Computed values

According to B2GP-PLYP-D3(BJ)//ωB97X-D3(BJ), the gas-phase dissociation As(vinyl)3 → As(vinyl)2 + C2H3 (remark: not checked against measurements) has a ΔE_diss(0 K) of 2.90 eV.
At the hybrid DFT (HSE06) level, an O vacancy near the interface of the (001) face of monoclinic HfO2 on amorphous SiO2 (depth 5.9 Å into m-HfO2 measured from interface 2, 3 Hf neighbours) (remark: one site in one model; this method missed its lab check) shows an effective electron correlation energy, U_eff, of the defect in charge state +1 of 0.40 eV, an effective electron correlation energy, U_eff, of the defect in charge state 0 of 1.22 eV and an effective electron correlation energy, U_eff, of the defect in charge state -1 of 0.16 eV.
At the ωB97M-V//ωB97X-D3(BJ) level, the gas-phase dissociation GaCl2(NEtMe) → GaCl(NEtMe) + Cl (remark: not checked against measurements) shows a ΔE_diss(0 K) of 4.35 eV.
At the harmonic transition-state theory on optB88-vdW//rev-vdW-DF2 level, the reaction TiHF3* + H* → TiF3* + H2* on Al-terminated γ-TiAl(110) (remark: the same calculation in rev-vdW-DF2 missed its lab check on barriers; the saddle is only one stage's, and another may be higher; DFT didn't follow the whole path) shows a log10 of the forward rate constant in s⁻¹ at 200 °C, per site at unit coverages of -0.7, a log10 of the forward rate constant in s⁻¹ at 300 °C, per site at unit coverages of 1.8, a log10 of the forward rate constant in s⁻¹ at 400 °C, per site at unit coverages of 3.6 and a log10 of the reverse rate coefficient in s⁻¹ per surface site at 300 °C, for unit coverages of the reacting species of 8.2.
At the r2SCAN on r2SCAN+rVV10 geometries level, the reaction Si-C + HF → Si-F + H-C of one molecule with one Si-C bond in hybrid organosilica glass (SiCOH) with CH2 substituted for one in four bridging oxygens (simulation cell Si32C16O48H32) (single site chosen for a low-energy transition state: bond length 1.86 Å, Si under attack with 2 O and 2 C neighbors, departing C with 2 H and 2 Si neighbors and angles to the bond of 105°, 106° and 126°) (remark: barely checked against measurements; the glass is a bond-switching model; probably about 0.2 eV too low, to judge by coupled cluster on molecules) shows an E(TS) − E(free molecule) − E(empty glass) of 1.27 eV and an energy barrier relative to the most stable pre-reaction complex at the bond of 1.58 eV.
According to PBE0-D3(BJ)//ωB97X-D3(BJ), the pre-reaction complex of the gas-phase reaction HfCl4 + SiH(NH2)3 → HfHCl3 + SiCl(NH2)3 (singlet; second reactant: a molecular model of a hydride on nitride; surface modeled: silicon nitride) (remark: not checked against measurements) has an enthalpy at 298 K with respect to the infinitely separated reactants of -146.3 kJ/mol.
At the r2SCAN+rVV10 level, HCHO adsorbed on Ir(111), with a quarter layer of O in fcc hollows (2×2) (coverage 0.98 per nm², intact) (remark: at best metastable, as a reacted form is lower in r2SCAN+rVV10) shows an adsorbate charge state from Bader charge analysis (net charge, electron gain negative) of -0.44 e and a change in surface work function due to the adsorbate of -0.25 eV.
According to DFT (r2SCAN), the bcc Mo(110) / L12 Al3Zr(111) junction (from bottom to top, 12:3 cell coincidence, strain no more than 2.9%, close-packed rows aligned) (remark: an idealized interface) has an interface interlayer spacing, Mo below, Al3Zr above of 2.30 Å, a shortest cross-interface Mo-Al distance, bottom Mo to top Al3Zr of 2.65 Å and a shortest cross-interface Mo-Zr distance, bottom Mo to top Al3Zr of 2.86 Å.
At the LAK on r2SCAN geometries level, an O atom (neighbours Ga at 1.83 Å (which has 3 O), In at 2.17 Å (6 O), In at 2.21 Å (5 O), In at 2.21 Å (6 O); 2.88 Å from the defect) at an O vacancy (charge +1; the missing O was bonded to 1 In, 1 Ga and 1 Zn; nearest metals Zn at 1.7 Å, Ga at 2.1 Å, In at 2.5 Å, Ga at 3.2 Å and Ga at 3.5 Å) in amorphous phase of InGaZnO4 (270 K/ps quench) (remark: not checked against measurements; a learned potential made the glass; this form is never the stable one in HSE06) shows an isotropic ¹⁷O hyperfine constant a_iso of -51.8 MHz, a principal ¹⁷O hyperfine coupling constant of smallest magnitude of -39.9 MHz, a principal ¹⁷O HFCC (middle in magnitude) of -40.0 MHz and a ¹⁷O HFC tensor principal value of greatest magnitude of -75.5 MHz.
At the DFT (r2SCAN) level, a Zn atom (bonded to 6 O at 2.05 to 2.33 Å) in amorphous ternary oxide containing gallium and zinc in a mole ratio of 2 to 1 (quenched sample no. 1, free of defects) (remark: such values missed their lab check; a learned potential made the glass) shows a ⁶⁷Zn quadrupolar coupling constant C_Q of -18.7 MHz and an electric-field-gradient (EFG) asymmetry η of 0.77.
According to r2SCAN+rVV10, SiH3(NiPr2) on free-standing graphene (intact molecule, surface coverage 0.77 nm^-2) has a substrate deformation energy E_def,sub of 0.00 eV, an adsorbate strain energy (distortion/interaction analysis) of 0.00 eV, an adsorbate-slab interaction energy, excluding deformation energies of -0.54 eV and a non-local van der Waals contribution to the adsorption energy of -0.38 eV.
At the HSE06-D3(BJ)//r2SCAN+rVV10 level, the ligand transfer F* + HCl → Cl* + HF, which hands Cl to a top Al atom (originally bonded to 2 O and 2 F) on surface-fluorinated α-Al2O3(0001), 10.2 F nm⁻² (periodic surface cell, 1.37 nm² in area) (remark: not checked against measurements; the starting site has a lower form) shows an energy of adsorption before the reaction step (negative if bound) of -0.39 eV, a ΔE (separated reactants → separated products) of 0.08 eV, a ΔE_rxn (separated reactants → adsorbed products, before desorption) of -0.05 eV and a desorption energy of the gaseous reaction product of 0.14 eV.
According to transition-state theory on ωB97M-V//r2SCAN+rVV10, tricarbonyl(trimethylenemethane)ruthenium adsorbed on a full inhibitor layer of 3-hexyne (bound by hexyne + H* → C6H11*; 2.5 per nm²), less one molecule per cell, on OH-terminated amorphous HfO2 (6.7 OH nm⁻²) (1.19 nm² of surface per supercell) (remark: not checked against measurements; one patch of a glass that a learned potential made; with estimated vibrations) has an Arrhenius activation energy of molecular desorption at 250 °C of 0.77 eV, a log10[k_des,mol (s⁻¹)] at 150 °C of 8.3, a log10[k_des,mol (s⁻¹)] at 250 °C of 10.1 and a log10[k_des,mol (s⁻¹)] at 350 °C of 11.3.
According to r2SCAN+rVV10, the reaction Mo(PhEt)2 → C16H19Mo* + H* (by C-H scission, on the surface's metal atoms; Mo(PhEt)2 = bis(ethylbenzene)molybdenum) on bare TiN(100) slab (1.16 nm² of surface per supercell) (remark: this method missed its lab check on barriers; crowded by its periodic images) has a ΔE‡ (from the adsorbed state) of 1.19 eV.
According to hybrid DFT (HSE06), a C-for-Si substitution complexed with a C-for-O substitution (C_{Si}–C_{O}) in α-quartz O2Si (charge +1, spin 1/2, about C1 symmetry, nucleus: Si with 4 O at 1.59 to 1.70 Å, 4.01 Å from the atom with the most spin) (remark: the isotropic part lacks core polarization) has a ²⁹Si principal hyperfine coupling constant (smallest in magnitude) of -4.43 MHz, an intermediate-magnitude principal value of the ²⁹Si hyperfine tensor of -4.45 MHz and a ²⁹Si HF tensor principal value Aii (largest in magnitude) of -6.88 MHz.
At the LDA on r2SCAN geometries level, slip by 1/2[1-10] on (111) in Pt3Ti (space group Pm-3m) (between atomic planes 2.26 Å apart) (remark: not checked against measurements) shows an unstable SFE with both in-plane and out-of-plane relaxation of 746 mJ/m².
According to r2SCAN+rVV10, the reaction Mo(PhEt)2 → C16H19Mo* + H* (by C-H scission; Mo(PhEt)2 = bis(ethylbenzene)molybdenum) at a full inhibitor layer of butanal (bound by butanal → C4H7O* + ½ H2; 5.9 per nm²) on bare Mo(110) (1.54 nm² cell) (remark: not checked against measurements) has a reaction energy from the separated reactants to the adsorbed products of 1.60 eV.
According to HSE06 on r2SCAN geometries, an O atom (bonded to 1 In and 3 Zn; 3.92 Å from the defect) at interstitial H (charge +1; as a hydroxyl; nearest metals In at 2.3 Å, Zn at 2.5 Å, In at 2.6 Å, In at 2.6 Å and In at 2.9 Å) in amorphous ternary oxide containing indium and zinc in a mole ratio of 1 to 1 (remark: such values missed their lab check; a learned potential made the glass) has a C_Q (e²qQ/h) of ¹⁷O of -1.27 MHz.
According to r2SCAN on PBEsol geometries, Sn_W at the 1/2⟨111⟩ edge dislocation in W (space group Im-3m) (dislocation with b = 1/2⟨111⟩ lying along ⟨112⟩ in the (110) slip plane, defect–image distance 7.7 Å along the line) (remark: this method missed its lab check) has a defect–dislocation binding energy, positive for attraction of 1.69 eV.
According to r2SCAN+rVV10//rev-vdW-DF2, the bond-breaking step that turns adsorbed AlBr2I into adsorbed AlBr2 plus iodine adatom on Al/Sc-terminated Al3Sc(111) (remark: this method puts whole depositions too far uphill) has a reaction energy at infinite separation of the adsorbed species of -0.17 eV.
At the r2SCAN ΔSCF on r2SCAN+rVV10 geometries level, a surface N atom (bonded to H and Al, and to Si of the adsorbate; accepting an H bond from N, donating an H bond to N; 0.1 Å above the adsorbate-free surface's top heavy atom) beside the adsorbed product of the step N-H* + SiMe3(NMe2) → N-SiMe3* + HNMe2 on AlN(10-10) with one NH2 adsorbed at each top-layer Al site and one H at each top-layer N site (surface coverage 1.08 nm⁻²) (remark: its lab check passed, but had no case like this; the product may have lower forms) shows a N 1s core-level binding energy (CLBE, from the surface's pre-adsorption vacuum level, aligned to one measured peak) of 401.24 eV, a ΔEB(N 1s) relative to the substrate line of 0.37 eV, a N 1s initial-state shift vs. the substrate line of -0.18 eV and a final-state component of the N 1s CLS (referenced to the substrate line) of 0.55 eV.
At the optB88-vdW//rev-vdW-DF2 level, the reaction SiH3CH3* → CH3* + SiH3* on Si-terminated MnP-type RhSi(011) (axes b < a < c) (remark: not checked against measurements) shows a reaction energy at infinite separation of the adsorbed species of -1.02 eV.
At the scalar-relativistic MP2 level, an isolated Cs⁰–Cs⁰ atom pair (lowest unrestricted SCF solution located) (remark: unlike r2SCAN's) shows a net unpaired electron count at an internuclear distance of 0.9 Å of 2.
According to ωB97M-V//ωB97X-D3(BJ), the gas-phase dissociation TaCl3(OiPr)⁺ → TaCl3 + OiPr⁺ (rearranged) (remark: not checked against measurements; a ground state's spin is unsure; spin-contaminated) has a 0 K dissociation energy of 3.77 eV.
At the rev-vdW-DF2 on r2SCAN+rVV10 geometries level, single Zn atom on free-standing monolayer 1H-MoSe2 with a V_MoSe3 vacancy complex (one Mo and three neighbouring Se, cut from the upper face) (remark: the same calculation in r2SCAN+rVV10 missed its lab check) shows a binding strength at the deepest site, measured from the isolated atom (positive if bound) of 1.33 eV, a relative energy of the permeation transition state (reference: isolated atom) of -1.12 eV, an energy of the lowest-energy site referenced to the adatom on the pristine sheet of -1.18 eV and an energy difference between the penetration transition state and an adatom on the pristine sheet, positive if the transition state is higher of -0.97 eV.
At the PBE0-D3(BJ) level, gaseous InH2(OSiMe3) shows a dipole moment of 1.65 D, an energy of the highest occupied molecular orbital of -7.56 eV, a computed frontier orbital energy gap of 5.92 eV, a zero-point correction of 332.3 kJ/mol, a molar entropy under standard conditions of pressure, 298 K of 441 J/(mol K) and a harmonic frequency of the mode with the highest IR intensity of 975 cm-1.
According to optB88-vdW//rev-vdW-DF2, the surface reaction CH3CHC* → CH2CHC* + H* on the Si-terminated PtSi(011) surface (axes b < a < c) (remark: not checked against measurements; the surface itself rearranges) has a reaction energy at infinite separation of the adsorbed species of -0.26 eV.
At the scalar-relativistic Hartree-Fock level, an isolated Zn⁰–Zn⁰ atom pair (lowest-energy electronic solution found, classical scattering integral over the repulsive part of the pair potential, energy as ECM) (remark: not checked against measurements) shows a momentum-transport cross section for collisions at 100 eV of 3.63 Å², a momentum-transport cross section for collisions at 300 eV of 2.28 Å², a momentum-transport cross section for collisions at 1000 eV of 1.22 Å² and a momentum-transport cross section for collisions at 3000 eV of 0.615 Å².
According to r2SCAN+rVV10, polar orthorhombic (Pca21) ZrO2 with Ge on 6.25% of the cation sites ((111) film at +2% biaxial strain, one quasi-random Zr30Ge2O64 cell, uniform polarization reversal with the polar and spacer layers swapping roles) (remark: the polar phase is strongly distorted) has an anion switching displacement relative to the cations (mean) of 0.394 Å and a path-averaged Z* per anion of -1.92 e.
According to PBE0-D3(BJ)//ωB97X-D3(BJ), the gas-phase dissociation BMe2(OSiH3) → BMe(OSiH3) + CH3 (remark: not checked against measurements) has a ΔE_diss(0 K) of 4.24 eV.
According to scalar-relativistic LDA, an isolated Al⁰–Nb⁰ atom pair (lowest unrestricted SCF solution located) (remark: unlike r2SCAN's) has a net unpaired electron count at an internuclear distance of 2 Å of 4.
According to rev-vdW-DF2, CH3 on N's site in free-standing monolayer h-BN (remark: the same atoms are lower as another defect; depends on the cell's size; not checked against measurements) has a formation energy when neutral (from graphite, H2 gas and N2 gas) of 3.46 eV.